Computed values

At the derived from HSE06, and from the study of self-trapping (r2SCAN, with the carrier's self-interaction removed), with any spin-orbit correction level, Ba<sub>4</sub>Ce<sub>4</sub>O<sub>11</sub>(O<sub>2</sub>) in Pm, No. 6 shows a calculated band gap (including any spin-orbit correction) minus the self-trapped hole level depth of 2.20 eV.
According to HSE06+D3, CuIn<sub>2</sub>SbF<sub>14</sub> in P-1, No. 2 has a calculated min. direct gap of 2.85 eV, a calculated band gap with SOC of 2.84 eV, a ρ<sub>calc</sub> of 4.31 g/cm3 and a ΔE vs. competing phases of 25 meV per atom.
At the optB86b-vdW level, Ta2WAu2 in I4/mmm shows a magnetization M of 0.00 μB per atom.
According to DD-RSH-CAM with spin-orbit coupling, CaSbBO5 in C2/c has a calculated DD-RSH-CAM minimum direct gap minus fundamental gap of 0.00 eV.
At the HSE06 level, ordered Mg<sub>0.25</sub>Cd<sub>0.25</sub>Zn<sub>0.5</sub>BeTe<sub>2</sub> in P1, No. 1 shows a HSE06 hole complexity factor of 0.9, a m<sub>h</sub>* in the lightest direction (HSE06) of 0.37 mₑ, a largest principal hole effective mass (HSE06) of 0.99 mₑ, a min[E<sub>VB1</sub>(k) − E<sub>VB2</sub>(k)] for the top two valence bands near the VBM (HSE06) of 0.07 eV, an assured p-type complexity factor at the HSE06 level of 0.9 and an assured valence-band density of states effective mass at the HSE06 level of 0.46 mₑ.
According to HSE06, TlHo2(AsO4)3 in C2/c (remark: 4f levels left out) has a calculated VBM–CBM gap of 3.48 eV.
According to r2SCAN+U, La<sub>7</sub>Cu<sub>16</sub>ZrO<sub>32</sub> in P1, No. 1 has a ρ<sub>calc</sub> of 6.52 g/cm3 and a ΔE vs. competing phases of 15 meV per atom.
At the r2SCAN+rVV10 level, CaSnS<sub>2</sub> in R-3m, No. 166 shows a magnetization M of 0.00 μB per atom.
At the r²SCAN level, 14H-SiC shows a heat of formation of -0.30 eV/atom. In the lab, SiC (phase not stated) shows a formation enthalpy of -65.3 kJ/mol (298 K, marked uncertain).
According to r²SCAN, Hf<sub>2</sub>Zr<sub>3</sub>Ru<sub>4</sub>Pt<sub>2</sub> in I4/mmm, No. 139 has a heat of formation of -0.85 eV/atom.
According to r2SCAN+U, CeFeO<sub>3</sub> in Pnma, No. 62 has a volume of 12.0 A^3/atom.
At the r2SCAN+rVV10 level, a (111)-oriented Rb<sub>5</sub>Ga<sub>12</sub>Ge<sub>14</sub>As<sub>8</sub> surface in F-43m, No. 216 shows a surface energy σ of 0.59 J m⁻².
According to r²SCAN, Ga₃InDy₄O₁₂ in Ia-3, no. 206 has a ρ<sub>calc</sub> of 7.66 g/cm3 and a ΔE vs. competing phases of 13 meV per atom.
According to r²SCAN, a (0001)-oriented TlMo(PO<sub>4</sub>)<sub>3</sub> surface in R-3, No. 148 has a surface energy σ of 0.85 J m⁻².
According to r2SCAN+rVV10, LiHf<sub>2</sub>S<sub>4</sub> in Fd-3m, No. 227 has a calculated VBM–CBM gap of 0.00 eV.
According to r²SCAN, ZrGa<sub>4</sub> in Cmmm, No. 65 has a ρ<sub>calc</sub> of 7.15 g/cm3, a ΔE vs. competing phases of 100 meV per atom, a crystal binding energy relative to isolated atoms of 3.73 eV/atom and a DOS at the Fermi level of 0.42 per eV per atom.
At the r²SCAN level, Co3Ni4ZnGa4 in P3m1 (remark: the magnetic order is undecided) shows a maximum on-site magnetic moment of 2.15 μB, a volume magnetization μ<sub>0M</sub> of 0.43 T, a magnitude of the spin polarisation of the Fermi-level density of states of 30 % and an energy change from FM to the most stable non-FM ordering of 1 meV per magnetic atom.
At the r²SCAN level, ZrZnAlGe in I-4m2, No. 119 shows a heat of formation of -0.43 eV/atom.
According to r2SCANh, Mn<sub>2</sub>Sc<sub>3</sub>AlO<sub>8</sub> in P4<sub>3</sub>32, No. 212 has a maximum on-site magnetic moment of 4.09 μB, a volume magnetization μ<sub>0M</sub> of 0.00 T and an energy change from FM to the most stable non-FM ordering of -11 meV per magnetic atom.
At the r²SCAN level, PbPrO in P4/nmm, No. 129 shows an elongation of the Wulff polyhedron of 1, a Wulff shape flatness of 1.01, a Wulff area fraction of the main facet family of 41 %, a Wulff-averaged surface energy of 0.77 J m⁻², a formation energy of a 5 nm nanoparticle of -2.081 eV/atom and a particle sphericity from the Wulff construction of 0.93.
At the HSE06 level, PbHfO<sub>3</sub> in R-3, No. 148 shows a magnetization M of 0.00 μB per atom.
At the r2SCAN+rVV10 level, Li4GeSe4 in Pnma shows a volume of 21.4 A^3/atom.
According to RPBE, a (11-20)-oriented Pt<sub>3</sub>Au<sub>3</sub>Zn<sub>2</sub>Al<sub>4</sub> surface in P-3m1, No. 164 (slab: large) has a hydrogen adsorption energy calculated with the RPBE functional of 0.09 eV.
At the HSE06 level, BaSb<sub>2</sub>Te<sub>4</sub> in C2/m, No. 12 shows a calculated VBM–CBM gap of 1.12 eV.